DFT results

vdW-DF3-opt1 gives a (110)-oriented intermetallic Mg3Pd2In surface (P4/mmm) (8.7-Å-thick slab) a density of electronic states g(E) within roughly 0.2 eV on either side of the Fermi level of 0.493 states/eV per atom.

r²SCAN predicts that a (11-20)-oriented intermetallic GaAl5 surface (P-6m2) (8.5-Å-thick slab) (remark: doubtful) has a density of electronic states g(E) within roughly 0.2 eV on either side of the Fermi level of 0.345 states/eV per atom.

HSE12s gives the (0001) surface of Sc4Ir3 (R-3m) (14.6 Å film) a density of electronic states g(E) within roughly 0.2 eV on either side of the Fermi level of 0.584 states/eV per atom.

r²SCAN gives a (100) film of ScPd5Ag2 (about 8 Å thick ({110} on the underlying tetragonal axes), with Cu for the outermost Ag) a density of electronic states g(E) within roughly 0.2 eV on either side of the Fermi level of 0.495 states/eV per atom.

r²SCAN gives the (010) face of W2MoVO8 (tungsten molybdenum vanadium oxide) (Cmm2) (10.2-Å-thick slab) a density of electronic states g(E) within roughly 0.2 eV on either side of the Fermi level of 0.246 states/eV per atom, a near-EF spin polarization of -0.04 % and a maximum site-projected spin moment of 1.492 μ_B.

r2SCAN+SOC predicts that a (010)-oriented intermetallic Sc5HfZn6 surface (Cmmm) (14.0-Å-thick slab) has a density of electronic states g(E) within roughly 0.2 eV on either side of the Fermi level of 0.986 states/eV per atom.

PBEsol predicts that a (101)-oriented intermetallic TiCo5Al4 surface (P4/mmm) (5.6-Å-thick slab) has a density of electronic states g(E) within roughly 0.2 eV on either side of the Fermi level of 0.809 states/eV per atom, a near-EF spin polarization of -6.70 % and a maximum site-projected spin moment of 1.171 μ_B.

r2SCAN+rVV10 predicts that a 2D form of SnMoSe4 (tin molybdenum selenide) (Cm) (thickness 1 layer) has a density of electronic states g(E) within roughly 0.2 eV on either side of the Fermi level of 0.342 states/eV per atom.

r²SCAN gives a (100)-oriented intermetallic ZrTi3Nb3 surface (P21/m) (13.3-Å-thick slab) a density of electronic states g(E) within roughly 0.2 eV on either side of the Fermi level of 1.151 states/eV per atom.

rVV10 gives the (100) face of Cs4PtO4 (cesium platinum oxide) (I4/m) (8.5-Å-thick slab) a density of electronic states g(E) within roughly 0.2 eV on either side of the Fermi level of 1.304 states/eV per atom.

HISS predicts that a (10-10)-oriented intermetallic Sc3Ir2In3 surface (P-62m) (6.4-Å-thick slab) has a density of electronic states g(E) within roughly 0.2 eV on either side of the Fermi level of 0.533 states/eV per atom.

r²SCAN predicts that the (010) face of TiWB2 (titanium tungsten boride) (Pmc21) (13.4-Å-thick slab) has a density of electronic states g(E) within roughly 0.2 eV on either side of the Fermi level of 0.358 states/eV per atom.

r²SCAN predicts that intermetallic CaSc2Pd2 (P4/mbm) (remark: doubtful) has a density of electronic states g(E) within roughly 0.2 eV on either side of the Fermi level of 0.709 states/eV per atom.

PBEsol predicts that a (001)-oriented intermetallic ScRu4Sn6 surface (I-42m) (14.6-Å-thick slab) has a density of electronic states g(E) within roughly 0.2 eV on either side of the Fermi level of 0.512 states/eV per atom.

r²SCAN predicts that a (101)-oriented intermetallic Sr2CaAu2 surface (P4/mbm) (11.8-Å-thick slab) has a density of electronic states g(E) within roughly 0.2 eV on either side of the Fermi level of 0.645 states/eV per atom.

r²SCAN gives a (11-20)-oriented intermetallic MoPd3 surface (R-3m) (11.0-Å-thick slab) a density of electronic states g(E) within roughly 0.2 eV on either side of the Fermi level of 0.923 states/eV per atom.